Compound  Space group  Case  Functional  Result
trigonal Ta4Al2CN(11-20) slab  P-3m1, No. 164  4.5 Å film  HSE06 hybrid DFT  electronic density of states near the Fermi level (within about 0.2 eV) 0.345 states/eV per atom
hexagonal Cu3Si  P6_3/mmc, No. 194  -  BEEF-vdW  electronic density of states near the Fermi level (within about 0.2 eV) 0.264 states/eV per atom
tetragonal WSi(100) slab  P4/nmm, No. 129  11.0 Å film  HSE06 hybrid DFT  electronic density of states near the Fermi level (within about 0.2 eV) 0.385 states/eV per atom
Y5Bi4S  I4/m  (110) surface, 6.8 Å film  r2SCAN meta-GGA  electronic density of states near the Fermi level (within about 0.2 eV) 0.427 states/eV per atom
AuBi2As  -  (11-20) slab, about 10 Å thick (on the ordered crystal's own axes), with Ag for the outermost Au  DFT-LDA  electronic density of states near the Fermi level (within about 0.2 eV) 0.435 states/eV per atom
YNiCu  -  (110) slab, about 9 Å thick (on the ordered crystal's own axes), with Au for the outermost Cu  DFT (PBEsol)  electronic density of states near the Fermi level (within about 0.2 eV) 0.651 states/eV per atom
orthorhombic CrIr5(010) slab  Cmmm, No. 65  5.7 Å film  DFT (PBEsol)  electronic density of states near the Fermi level (within about 0.2 eV) 1.093 states/eV per atom; spin polarization around the Fermi energy 15.96 %; largest atomic spin magnetic moment 0.879 μB
tetragonal Fe5Co4Ni  P4/m, No. 83  -  r²SCAN+rVV10  electronic density of states near the Fermi level (within about 0.2 eV) 0.678 states/eV per atom; spin polarization around the Fermi energy -64.48 %; largest atomic spin magnetic moment 3.125 μB